First-principles data

crystal & case & functional & remark & Ir Bader charge (ground state) [e] & Bader charge on core-ionised Ir, counting the hole's positive charge [e] \\
\hline
bare Ir(111) & surface Ir atom (bonded to 9 Ir, and to F of the adsorbate; level with the adsorbate-free surface's top heavy atom; one of 2 alike) beside reacted NF3 (split into FN (on Ir) and 2 × F (on Ir)), coverage 0.98 per nm² & r²SCAN on r²SCAN+rVV10 geometries & other products may be lower & 0.32 & 0.13 \\